Simulation summary

compound; space group; case; expt.; functional; remark; result
trigonal LiRaFeF6 (11-20) surface; No. 149; film thickness 5.3 Å; -; r²SCAN; -; net moment 0.56 μB/atom
orthorhombic Sn2Ge6Se6TeS; No. 44; -; -; B3LYP; -; calculated band gap 1.03 eV
hexagonal CrMo2CN2 (11-20) surface; No. 187; film thickness 4.2 Å; -; HSE06; -; density of states within about 0.2 eV of the Fermi level 0.438 states/eV per atom
monoclinic AgCd2GaTe4; No. 6; -; -; PET-MAD-S 1.6 (machine-learned potential); -; bulk modulus 39 GPa
YScS3; Cmcm; -; -; r²SCAN; -; "onset of strong absorption (10 per μm) 2.764 eV; reflectance at 589 nm 26.95 %; refractive index at 589 nm 3.147; extinction coefficient at 589 nm 0.182; refractive index at 193 nm 2.015; extinction coefficient at 193 nm 1.948"
tetragonal Ca2MgPt4Sn3; No. 115; neutral Sn-on-Ca antisite, calculated in a cell of 30 atoms; -; r²SCAN; -; density of states within about 0.4 eV of the Fermi level 0.461 states/eV per atom
hexagonal SrPdSb; No. 187; -; -; optB86b-vdW; doubtful: it includes the strain energy of another functional's geometry; energy of formation -0.91 eV/atom
cubic CaTiF6 (calcium hexafluorotitanate); No. 225; (001) surface plane, film thickness 12.3 Å; -; PBEsol; -; calculated band gap 4.59 eV
TiTaFeCo; F-43m; -; -; MACE-MPA-0 (machine-learned potential); without LO-TO splitting; top optical phonon 234 cm-1
NaAlI4; I-4; (100) surface, 17.8 Å film; -; PBEsol+D3(BJ); -; calculated smallest direct gap 3.779 eV
Pt2NiCuAl6; P3m1; (11-20) surface, 6.2 Å film; -; HSE06; -; density of states within about 0.2 eV of the Fermi level 0.335 states/eV per atom
LiBa2RuO6; Fm-3m; -; -; SevenNet-0 (machine-learned potential); -; bulk modulus 86 GPa
tetragonal ZrTiGe; No. 139; -; -; PBEsol; -; "density of states within about 0.2 eV of the Fermi level 0.912 states/eV per atom; shear modulus (Hill average) 67.51 GPa; Young's modulus (Hill average) 173.9 GPa; elastic constant C11 183.1 GPa; elastic constant C12 135.6 GPa; elastic constant C13 77.98 GPa"
Ni; R-3m; (0001) surface, 12.0 Å film; Ni (Fm-3m): mean surface energy 2.28 J/m²; EAM (force field); -; surface energy 1.43 J/m2
In3Ga3P4As2; P1; Si substituting for As (site 1 of 2), 1 in 6; -; MACE-MPA-0 (machine-learned potential); -; substitution energy 1.15 eV
Nb4AlC3; P63/mmc; Sn substituting for Al, 25% Sn; -; HSE06; -; density of states within about 0.4 eV of the Fermi level 0.264 states/eV per atom